{"formula": "Si", "case": "complex of oxygen in an interstitial position and a selenium substitutional, net magnetization 0 μB (q = +2), 1 μB (q = +1)", "xc": "r2SCAN", "remark": "this method missed its lab check", "transition level above valence band (+2/+1) [eV]": 0.27, "transition level below conduction band (+2/+1) [eV]": 0.51}
{"formula": "BuNH2 adsorbed on amorphous HfO2 with 6.7 OH per nm²", "case": "molecularly adsorbed at 0.84 per nm²", "xc": "HSE06-D3//r2SCAN+rVV10", "remark": "not checked against measurements; one small patch, and a learned potential made the glass", "adsorption energy (negative if bound) [eV]": -1.57}
{"formula": "α-Al2O3", "case": "nickel incorporated on the aluminum sublattice, defect charge of +1", "xc": "r2SCAN", "remark": "such values missed their lab check, which had only other elements", "initial-state Al 2p binding-energy shift from the perfect crystal (one atom 2.6 Å from the defect's centre) [eV]": 0.58, "initial-state Al 2p binding-energy shift from the perfect crystal (mean over 3 atoms 2.8 Å from the defect's centre) [eV]": 0.40, "initial-state Al 2p binding-energy shift from the perfect crystal (mean over 2 atoms 3.3 Å from the defect's centre) [eV]": 0.36, "initial-state Al 2p binding-energy shift from the perfect crystal (one atom 3.5 Å from the defect's centre) [eV]": 0.45}
{"formula": "the gas-phase reaction Ir(iPr-amd)(cod) + H2 → IrH(cod) + HiPr-amd", "case": "cod: 1,5-cyclooctadiene, iPr-amd: N,N'-diisopropylacetamidinato", "xc": "ωB97M(2)//PBE0-D3(BJ)", "remark": "not checked against measurements", "reaction enthalpy at 298 K [kJ/mol]": 188.8}